According to r2SCAN, InGa2NAs2 in P3m1 has a bulk modulus K of 77 GPa. At the PBEsol level, Fe3PdN in Pm-3m shows a bulk modulus K of 217 GPa.